DFT results

diamond(100)-(2×1), with one H on each dimer atom, after replacing 11.9 H per nm² by F, 1.01 nm² cell; r2SCAN+rVV10 (remark: this method missed its lab check on level shifts); E_vac(modified) − E_vac(unmodified), each relative to the potential deep in the slab: 3.30 eV
initially bare tetragonal SrTiO3(001), SrO-ended, after replacing 5.0 O per nm² by S, 1.21 nm² cell; RPBE//r2SCAN+rVV10; E_vac(modified) − E_vac(unmodified), each relative to the potential deep in the slab: 2.69 eV
(0001) surface of β-Si3N4 carrying 6.0 fluorine atoms and 6.0 NH groups per nm², following HF adsorption to a coverage of 5.3 nm⁻², 1.50 nm² cell; rev-vdW-DF2//r2SCAN+rVV10 (remark: a rebuilt layer, which a real surface needn't reach); E_vac(modified) − E_vac(unmodified), each relative to the potential deep in the slab: -0.56 eV
HCl-dosed m-WO3(001), initially clean, at an uptake of 5.5 HCl nm⁻², 1.08 nm² cell; RPBE//r2SCAN+rVV10; E_vac(modified) − E_vac(unmodified), each relative to the potential deep in the slab: -0.08 eV
hydroxylated α-Al2O3(0001), with 15.3 bridging OH per nm², after replacing 5.1 OH per nm² by Br, 1.37 nm² cell; r2SCAN+rVV10 (remark: a rebuilt layer, which a real surface needn't reach); E_vac(modified) − E_vac(unmodified), each relative to the potential deep in the slab: 2.79 eV
α-quartz SiO2(10-10) with 7.6 vicinal silanols per nm², after adsorbing 0.8 HF per nm², 1.31 nm² cell; RPBE//r2SCAN+rVV10; E_vac(modified) − E_vac(unmodified), each relative to the potential deep in the slab: 0.00 eV
initially bare 4H-SiC(11-20) after adsorption of 0.9 S per nm², 1.07 nm² cell; HSE06//r2SCAN+rVV10 (remark: r2SCAN+rVV10 missed its lab check on level shifts); E_vac(modified) − E_vac(unmodified), each relative to the potential deep in the slab: 0.06 eV
fluorinated rutile GeO2(110), with 5.6 terminal F and 5.6 bridging F per nm², after replacing 0.9 O per nm² by 2 F each, 1.07 nm² cell; RPBE//r2SCAN+rVV10 (remark: a rebuilt layer, which a real surface needn't reach; sensitive to the slab's thickness); E_vac(modified) − E_vac(unmodified), each relative to the potential deep in the slab: -0.24 eV
mixed H/Br-terminated Ge(110), made from the one-H-per-top-Ge-atom surface by replacing 8.8 H per nm² with Br, 1.36 nm² cell; RPBE//r2SCAN+rVV10 (remark: a rebuilt layer, which a real surface needn't reach; r2SCAN+rVV10 missed its lab check on level shifts); E_vac(modified) − E_vac(unmodified), each relative to the potential deep in the slab: 1.31 eV
initially bare GaAs(110), after adsorbing 1.5 F per nm², 1.35 nm² cell; RPBE//r2SCAN+rVV10 (remark: a rebuilt layer, which a real surface needn't reach; r2SCAN+rVV10 missed its lab check on level shifts); E_vac(modified) − E_vac(unmodified), each relative to the potential deep in the slab: 0.26 eV
GaN(10-10) with all top-layer Ga capped by one F and all top-layer N by one H, plus 8.1 adsorbed HF per nm², 0.99 nm² cell; HSE06//r2SCAN+rVV10 (remark: a rebuilt layer, which a real surface needn't reach); E_vac(modified) − E_vac(unmodified), each relative to the potential deep in the slab: 0.51 eV
amorphous Si2N2O surface carrying 1.7 NH2, 3.4 OH and 3.4 NH per nm², with 3.4 HF per nm² adsorbed, 1.18 nm² cell; HSE06//r2SCAN+rVV10 (remark: a rebuilt layer, which a real surface needn't reach; one patch of a glass that a learned potential made; the starting surface has a lower form); E_vac(modified) − E_vac(unmodified), each relative to the potential deep in the slab: -0.19 eV